Within optB88-vdW//rev-vdW-DF2, atomic Nb adsorbed on Si-terminated NbSi2(10-12) precovered with 15.6 Si per nm² (1.53 nm² cell) (remark: the same calculation in rev-vdW-DF2 missed its lab check on clean surfaces; the surface itself rearranges; the layer rearranges into a lower form than its reference; an adsorbed state may be short-lived; the layer has a lower arrangement that the search missed; the layer is metastable) is found to have an E_f vs. bulk Nb of -1.05 eV and an adsorption energy relative to that on the clean surface (positive = destabilized) of -1.39 eV.
The removal of one surface atom as SiH4(g) on initially bare 4H-SiC(11-20), after adsorbing 14.9 H per nm² (1.07 nm² cell) was studied in rev-vdW-DF2//r2SCAN+rVV10 (remark: not checked against measurements; an upper bound), where its E_rem, lowest value among the sites found, any ligands sourced from the surface equals 7.10 eV.
One impact of a neutral 25 eV Ar atom on pristine α-Al2O3(0001) (incident along the normal, aimed at a point 0.1 Å from the highest Al atom, on a line that passes 0.10 Å from Al at the top and 1.61 Å from O 0.1 Å below the top, slab at 0 K) was studied in r2SCAN molecular dynamics (remark: one trajectory, not a mean), where its Ar projectile depth at deepest penetration (from the topmost host atom, positive downward) equals -1.13 Å, its minimum over time of the distance from the projectile to the nearest Al atom equals 1.47 Å, its minimum over time of the distance from the projectile to the nearest O atom equals 2.15 Å, its highest recoil energy among the slab's aluminum atoms equals 17.88 eV and its highest recoil energy among the slab's oxygen atoms equals 1.10 eV.
Within one-shot HSE06 on r2SCAN+rVV10 orbitals and geometries, a freestanding (111)-oriented monoclinic Hf0.5Zr0.5O2 (P21/c) thin film with a thickness of 6 cation layers (Hf and Zr in alternate planes, bare, 2 La on Hf sites and 1 O vacancy per 49 Å² cell, dopants in the outermost cation layer) (remark: the same calculation in r2SCAN+rVV10 missed its lab check) is found to have a La segregation energy with respect to the middle of the slab (negative values favour segregation) of -1.629 eV per La.
Within DD-PBE0, interstitial H in amorphous In-Si-Zn-O with an In:Si:Zn atomic ratio of 3:1:2 (model 4 (145 atoms/cell), Fermi level at EC, reservoir ½H2) (remark: a learned potential made the glass; not checked against measurements; includes a lasting rearrangement of the glass) is found to have a lowest formation energy over all sites for a hydroxyl next to two trapped electrons at charge -1 of -0.39 eV.
Nb-doped Ti(0001) (one substitutional dopant, site 2.2 Å below the surface) was studied in BEEF-vdW on rescaled rev-vdW-DF2 geometries (remark: the same calculation in rev-vdW-DF2 missed its lab check on pure metals; magnetic, but relaxed without spin), where its Nb-for-Ti substitution energy vs. solid niobium and titanium equals 0.33 eV.
Within rev-vdW-DF2, the reaction CH3NC(CH3)NCH* + O* → CH3NC(CH3)NC* + OH* on Co(0001) is found to have a dTS(C-H), breaking bond of 1.40 Å, a H-O separation at the saddle point for the nascent bond of 1.29 Å, an imaginary frequency of the transition state (magnitude, rigid slab) of 1541 1/cm, a transition-state net Bader charge of the adsorbate of -1.41 e and a ZPE difference between transition state and initial state of -0.16 eV.
a substrate-free film of 8 cation planes cut parallel to (100) from a halite-type AlN crystal (Fm-3m) ((2×2) cell, 3 H2O(ads)/32 Å² on each side) was studied in one-shot HSE06 on r2SCAN+rVV10 orbitals and geometries (remark: not checked against measurements; it may have no barrier to the lower form; only metastable), where its E − E(bulk P63mc wurtzite + free H2O) at 0 K equals 192.6 meV per cation.
An In-on-P antisite in indium phosphide (ground-state structure at each charge state q) was studied in DD-r2SCAN, where its triply degenerate eigenvalue of the elastic dipole tensor (q = +1, EF = Ev, > 0 for dilatation of the crystal) equals 8.9 eV.
interstitial O near the interface of SiO2 on the polar faces of GaN (0.2 Å into the GaN from interface 1, the Ga face, (0001), of GaN against SiO2, bonded to 2 Ga + 1 N at charge +2, bonded to 3 Ga at charge -2) was studied in HSE (remark: one site in one model), where its total spin moment in charge state +1 equals 1 μB, its O–N bond length, the shortest bond of the O atom, in charge state +1 equals 1.353 Å, its IAO charge on the oxygen atom (q = +1) equals -0.38 e and its largest Hirshfeld atomic magnetic moment, on N, in charge state +1 equals 0.65 μB.
Within r2SCAN+rVV10, Zr(NMe2)4 adsorbed on Si(100)-(2×1), with one NH2 and one H on each dimer, and every NH2 on the same side of the row (molecularly adsorbed at 0.85 per nm²) is found to have an energy cost of deforming the surface to its adsorbed geometry of 0.21 eV, an E_def(adsorbate) of 0.49 eV, an interaction energy (E_int) of the distorted fragments, adsorbate and surface of -1.62 eV and a ΔEc,nl on adsorption (nonlocal dispersion term) of -0.62 eV.
Zr-site Ti complexed with O-site F in monoclinic zirconia (charge -1, spin 1, on the O site with 3 Zr at a mean 2.09 Å, about C1 symmetry, nucleus: Zr with 7 O at 2.09 to 2.27 Å, 3.28 Å from the atom with the most spin) was studied in r2SCAN on HSE06 geometries (remark: hardly checked against measurements for such a metal; the isotropic part lacks core polarization; in a test radical the isotropic part was over 25% off the all-electron value), where its b(⁹¹Zr) (axial hf coupling, A∥ = a + 2b) equals -0.76 MHz.
AlH3(N(CH3)3) adsorbed on Al/Co-terminated CoAl(110) precovered with 14.3 Al per nm² (surface cell area 0.91 nm²) was studied in rev-vdW-DF2 (remark: this method missed its lab check on clean surfaces), where its E_ads (negative if bound) equals -1.72 eV.
the reaction Al(CH3)2Cl* → Al(CH3)2* + Cl* on Al-terminated θ-CuAl2(001) precovered with 2.2 Me-amd per nm² (1.83 nm² cell, Me-amd: N,N'-dimethylacetamidinate) was studied in rev-vdW-DF2 (remark: this method missed its lab check on clean surfaces' barriers; the layer has a lower arrangement that the search missed; counts from the reactant's rearranged layer; the top may be too high, as its layer is in a higher form than the reactant's; the clean surface's cell may differ in width), where its ΔETS relative to the clean surface (gas-phase reference for both) equals -0.17 eV.
Ba-doped antipolar orthorhombic Pbca Hf0.5Zr0.5O2 with 6.25% Ba on the cation sites and 3.12% charge-compensating O vacancies on the O sites (epitaxially strained to the (111) plane of the polar phase at +2% biaxial strain, in its own lowest-energy orientation, single Hf15Zr15Ba2O62 SQS) was studied in r2SCAN+rVV10, where its effective coordination number of oxygen equals 3.2 and its average bond length of O equals 2.145 Å.
diffusion of the pair of substitutional Co and a vacancy on Si sites along the (131) twin boundary in C54 TiSi2 (conventional cell with a the shortest and c the longest edge) was studied in GGA-PBEsol (remark: not checked against measurements), where its migration barrier along [10-1] equals 1.81 eV, its Ea for in-plane migration perpendicular to [10-1] equals 1.81 eV, its lowest-direction migration energy relative to bulk equals 1.03 eV and its migration barrier in the easiest direction minus the bulk's, plus the segregation energy equals -1.18 eV.
MoCp(CO)2(NO) adsorbed on Mo(110) precovered with 4.6 NH per nm² (surface cell area 1.75 nm²) was studied in r2SCAN+rVV10//rev-vdW-DF2 (remark: the same calculation in rev-vdW-DF2 missed its lab check on clean surfaces; an adsorbed state may be short-lived; it may split as it lands), where its adsorption energy relative to that on the clean surface (positive = destabilized) equals 0.76 eV.
Within transition-state theory with Eckart tunneling on r2SCAN-D4//ωB97X-D3(BJ), the gas-phase silylation Cu(P(CH3)3)(acac) + Si2H6 → Cu(P(CH3)3)(SiH3) + SiH3OC(CH3)(CHC(CH3)(O)) (acac: acetylacetonate) (remark: not checked against measurements) is found to have a log10 of the bimolecular rate constant in cm³/(molecule·s) at 100 °C (high-pressure limit) of -25.0, a log10 of the bimolecular rate constant in cm³/(molecule·s) at 200 °C (high-pressure limit) of -23.1, a log10 of the bimolecular rate constant in cm³/(molecule·s) at 300 °C (high-pressure limit) of -21.8 and a log10 of the bimolecular rate constant in cm³/(molecule·s) at 400 °C (high-pressure limit) of -20.8.
the reaction HI* → H* + I* on Ru(0001) precovered with 1.9 (MeCp) per nm² (surface cell area 1.59 nm²) was studied in optB88-vdW//rev-vdW-DF2 (remark: the same calculation in rev-vdW-DF2 missed its lab check on clean surfaces' barriers; any barrier to entering the layer is left out), where its transition-state energy relative to the gas-phase reactant equals -0.55 eV.
Within HSE06 on r2SCAN geometries, a Zn atom (bonded to 4 O at 1.90 to 2.26 Å) in amorphous oxide with a metal composition of In:Ga:Zn = 5:1:3 (pristine, quenched model 5) (remark: such values missed their lab check; a learned potential made the glass) is found to have an electric quadrupole interaction constant C_Q(⁶⁷Zn) of 37.9 MHz.
The band of the rock of CH3 bonded to N (mixed with the N-C stretch of CH2 bonded to C and N; rock of CH3 bonded to C; the higher in wavenumber of 2 such; one mode per cell) at the reacting site after the step N-Hf(NH2)(NEtMe)2* + NH3 → N-Hf(NH2)2(NEtMe)* + HNEtMe (earlier: Hf(NEtMe)4 binds at N-H and loses NEtMe as HNEtMe, then NH3 replaces the grafted group's NEtMe with NH2, releasing HNEtMe) on β-Si3N4(0001) with 6.0 NH2/nm² and 6.0 NH/nm² (cell area 1.5 nm²) was studied in r2SCAN+rVV10 (remark: such values missed their lab check in r2SCAN+rVV10; the product may have lower forms), where its wave number (harmonic) equals 1238 1/cm and its harmonic frequency with H replaced by D equals 1167 1/cm.
Interstitial Br (Br_{i}) diffusion in platinum dialuminide in Fm-3m, cubic (host Pt pushed off its site and replaced by Br in the relaxed initial state) was studied in PBEsol + harmonic transition-state theory on rescaled r2SCAN geometries and vibrations (remark: not checked against measurements; the lowest interstitial has a host atom off its site, which may take a high barrier to reach; in the undisturbed crystal it would dissolve less, bind to vacancies much more strongly and perhaps move faster; one saddle of the network is mostly a move of host atoms, with an assumed prefactor; reaching this path from the most stable site may cost more), where its log₁₀ D (D in m²/s) at 100 °C equals -40.7, its log₁₀ D (D in m²/s) at 400 °C equals -25.5, its log₁₀ D (D in m²/s) at 800 °C equals -18.5, its activation energy for diffusion from the Arrhenius slope at 400 °C equals 2.52 eV and its base-10 logarithm of the Arrhenius prefactor for diffusion in m²/s at 400 °C equals -6.6.
Within r2SCAN+rVV10//rev-vdW-DF2, the reaction HfH(cyclo[CCHCHCHCH])CpCl* → Hf(cyclo[CCHCHCHCH])CpCl* + H* on Hf/N-terminated HfN(100) (remark: the same calculation in rev-vdW-DF2 missed its lab check) is found to have an activation energy (Ea) relative to the adsorbed reactant state of 0.81 eV.
W-site Sc in tungsten carbide in P-6m2, hexagonal was studied in RPBE on r2SCAN geometries (remark: not checked against measurements; may not be converged with the cell's size), where its defect formation energy of dissolved Sc, chemical potentials fixed by bulk Sc and bulk W equals 1.76 eV.
Within HSE06 ΔSCF, a Si atom (bonded to 2 O at 1.65 to 1.66 Å, 1 C at 1.89 Å and 1 Si at 2.33 Å; 1.6 Å from the defect's centre; 0.7 Å into the amorphous SiO2 from the interface) at an O vacancy (charge 0; 2.0 Å into the amorphous SiO2 from the interface) in a stack of SiO2 on a 4H-SiC(11-20) substrate (remark: atoms' shifts narrowly missed their lab check; one small model of the interface; the frozen core made Si's shifts 12% too large in test molecules; includes this model's interface dipole) is found to have a Si 2p core-level shift relative to the mean binding energy inside defect-free 4H-SiC of 0.84 eV.
Within r2SCAN-D4/SMD//B3LYP-D4, the aqueous cleavage of the Si-N bond of SiF3-NHSiH3 (a cluster model of silicon nitride) by H3PO4 (2 further explicit waters, etchant at 1 mol/L, associative path) (remark: this method missed its lab check; the change with temperature is unreliable; rough, as its top isn't a saddle; ωB97M-V's Si-N barriers are far below those from measured etch rates) is found to have a log10 of the reaction rate per bond in 1/s from the Eyring equation at 80 °C with 1 M etchant of 6.9 and a log10 of the reaction rate per bond in 1/s from the Eyring equation at 160 °C with 1 M etchant of 7.0.
the reaction Hf(CH3O)(MeCp)2(CH2)* → Hf(CH3O)(MeCp)2* + CH2* on Si-terminated HfSi(210) (axes b < c < a) was studied in rev-vdW-DF2 (remark: this method missed its lab check), where its activation energy (Ea) relative to the adsorbed reactant state equals 1.13 eV.
Within PBEsol on r2SCAN geometries, an additional molybdenum atom in the amorphous MgSiO3 matrix (q = +1 e, Fermi level in mid-gap, arithmetic mean over the global-minimum sites of the cells) (remark: not checked against measurements; a learned potential made the glass; the glass settled further in some cells) is found to have an E_sol (ref. bulk Mo) of 4.07 eV and a solution energy (atomic Mo reference) of -3.05 eV.
polar orthorhombic (Pca21) ZrO2 with Sc on 12.5% of the cation sites and compensating vacancies on 3.12% of the O sites (+2% biaxially strained (001) film, disorder represented by a single Zr28Sc4O62 SQS, concerted polarization flip, polar and spacer layers exchanging roles) was studied in r²SCAN (remark: not checked against measurements; the polar phase is strongly distorted), where its polarization switching barrier equals 21.0 meV per formula unit, its reaction energy of polarization switching, E_final − E_initial, without dopant rearrangement equals 17.0 meV per formula unit and its Psp (half the switching charge along c) equals 31.0 μC/cm².
an individual N atom on an uncovered RuAl(110) substrate was studied in r2SCAN+rVV10 (remark: not checked against measurements; the program warned about an electronic state; the slab's magnetism may be an artefact), where its Ead, free-atom reference (negative for exothermic adsorption) equals -5.784 eV.
The reaction O(surface) + F2(g) → 2 F(surface) + 1/2 O2(g) on (001) face of fluorinated anatase TiO2 (terminal F: 4.7 per nm²) after 0.8 O per nm² were each replaced by 2 F atoms (1.28 nm² surface cell) was studied in r2SCAN+rVV10 (remark: not checked against measurements; a rebuilt layer, which a real surface needn't reach), where its average reaction energy from zero to this coverage equals -4.71 eV.
Within DD-PBE0 on r2SCAN geometries, an extra Ta atom in hydrogenated amorphous silicon carbonitride (SiCN:H) with 39% H (Fermi level at mid-gap) (remark: not checked against measurements; the glass is a bond-switching model; no lower charge was tried) is found to have a ground-state charge state of 1 e.